| Compound | Symmetry | System | Functional | Remark | Result |
|---|---|---|---|---|---|
| Hg1 In4 Se3 | Pmn2<sub>1</sub> | neutral vacancy on the In sublattice (site 1 of 3), supercell of 32 atoms | PBEsol | - | mean outward relaxation of the nearest neighbours around the defect 0.063 Å; largest displacement magnitude among host-lattice atoms 0.236 Å |
| La2 O6 Sn1 Sr1 | R-3 | K-for-Sr substitution, 1-in-4 replacement | PBEsol+D3 | doubtful: it includes the strain energy of another functional's geometry | substitutional energy 4.77 eV |
| Br6 Li2 Mn1 Tl1(100) surface | P-1 | 5.2-Å-thick slab | HSE06 | doubtful: the cells may differ in a second way, such as a distortion that only some of them made, so their differences needn't come from the stated change | computed E<sub>g</sub> 0.72 eV |
| Nb4B2SnS | P-6m2 | (11-20) surface, 4.9 Å film | LDA | - | work function Φ 4.15 eV |
| TiCoGe | P31m | Ga substituting for Ge (next to 6 Co and 3 Ti), 1 in 9 | LDA | - | near-Fermi-level density of states (DOS, window half-width ≈ 0.4 eV) 0.795 states/eV per atom; spin polarisation near the Fermi level 0.91 %; total spin magnetic moment of the cell 0.538 μB; largest local magnetic moment (spin contribution) 0.072 μB |
| V4MoPt5 | P4/mmm | (110) surface, 3.8 Å film | HSE06 | - | near-Fermi-level density of states (DOS, window half-width ≈ 0.2 eV) 0.813 states/eV per atom |
| Cu1 Ga1 Zn3 | Cmcm | - | LDA | - | near-Fermi-level density of states (DOS, window half-width ≈ 0.2 eV) 0.211 states/eV per atom |
| Rb2WBr6 | Fm-3m | (111) surface, 6.0 Å film | r2SCAN | - | work function Φ 4.23 eV |
| RbMgSbBr6 | P312 | - | PET-OMat-S (machine-learned potential) | - | incompressibility 12 GPa |
| Ge1 Ir2 La1 Si1 | I2<sub>1</sub>2<sub>1</sub>2<sub>1</sub> | - | r2SCAN | - | mean bond length at the Si site for 4-fold coordination 2.461 Å |
| Bi1 F2 O2 Y1 | P-4m2 | neutral vacancy on the F sublattice, 24-atom cell, chemical potentials of the pure elements | LDA | doubtful: it includes the strain energy of another functional's geometry | E<sub>form</sub> 5.53 eV |
| Ag2 Ge1 S2 Se1(100) surface | Cmc2<sub>1</sub> | 5.9-Å-thick slab | PBEsol | - | E<sub>vac</sub> − E<sub>CBM</sub> 4.18 eV |
| Cd4 Pt1 | I4/m | - | r2SCAN+D3(BJ) | - | volume 18.5 Å³ per atom |
| ScNi2P2 | I4/mmm | neutral Ni vacancy, 25-atom cell | r2SCAN | - | mean outward relaxation of the nearest neighbours around the defect -0.074 Å; largest displacement magnitude among host-lattice atoms 0.082 Å |
| Ba8 Hg3 O12 Zn1 | P1 | - | HSE06 | - | computed E<sub>g</sub> 2.75 eV |
| Ti3W3Al2 | R32 | (10-10) surface, 10.2 Å film | r2SCAN | - | surface formation energy 2.38 J/m² |
| Al2 Cu4 Mn1 Zn1 | P4/mmm | neutral antisite Zn on the Cu sublattice, 32-atom cell, chemical potentials of the pure elements | PET-OMat-S (machine-learned potential) | - | E<sub>form</sub> 0.34 eV |
| Ag3 Al1(100) surface | C2/m | 8.0-Å-thick slab | EAM (force field) | - | surface formation energy 1.00 J/m² |
| TiTaGe | I4/mmm | neutral Ti vacancy, 30-atom cell | HISS | - | near-Fermi-level density of states (DOS, window half-width ≈ 0.4 eV) 0.470 states/eV per atom |
| C1 S1 Y2 | R-3m | neutral antisite C on the S sublattice, 28-atom cell, chemical potentials of the pure elements | PET-OMat-S (machine-learned potential) | - | E<sub>form</sub> 5.90 eV |
| Al2 Ga3 P2 Sb3(010) surface | Cm | 8.3-Å-thick slab | OFR2 | - | ionization energy 4.96 eV |
| Co3 Mo1 Ru3 W1 | P-6m2 | Fe-for-Ru substitution, 1-in-9 replacement | AM05 | - | near-Fermi-level density of states (DOS, window half-width ≈ 0.4 eV) 1.000 states/eV per atom |
| Cd3 Se2 Te2 Zn1 | Pmm2 | neutral antisite Cd on the Te sublattice (next to 4 Cd), 32-atom cell, chemical potentials of the pure elements | SevenNet-0+D3(BJ) (machine-learned potential) | - | E<sub>form</sub> 1.71 eV |
| Al1 Ru3 Ti2(101) surface | P4/mmm | 8.6-Å-thick slab | PBEsol | - | surface formation energy 3.08 J/m² |
| Fe2 Ti3 Zn1 | P4/mmm | - | r2SCAN | - | volume 13.5 Å³ per atom |
| O4 Sn1 Sr2 | Cmce | Bi-for-Sn substitution, 1-in-4 replacement | r2SCAN | - | substitutional energy 3.45 eV |
| Ba3 O7 Sc2 | I4/mmm | neutral vacancy on the O sublattice (site 3 of 3), supercell of 24 atoms | r2SCAN | - | near-Fermi-level density of states (DOS, window half-width ≈ 0.4 eV) 0.707 states/eV per atom |
| Al2 As1 In1 N2 | Cm | neutral vacancy on the Al sublattice (site 1 of 4), 36-atom cell, chemical potentials of the pure elements | MACE-MPA-0 (machine-learned potential) | doubtful: a label or description may not fit the structure that was computed | E<sub>form</sub> 2.75 eV |
| Rb2NaIrBr6 | C2/m | - | r2SCANh | - | computed E<sub>g</sub> 2.91 eV |
| Ag5 Cu1 Mg2 | Pbam | Zn-for-Mg substitution, 1-in-8 replacement | PBEsol | - | substitutional energy 0.47 eV |
| LaAg2Al2 | I4/mmm | Zn substituting for Ag, 1 in 10 | r2SCAN | - | unit-cell edge length a 4.515 Å; unit-cell edge length c 10.49 Å; mean dopant-site bond length (CN = 4) 2.600 Å; volumetric strain based on volume per atom -0.616 % |
| Zr6RhAs2 | P31m | - | AM05 | - | near-Fermi-level density of states (DOS, window half-width ≈ 0.4 eV) 0.830 states/eV per atom |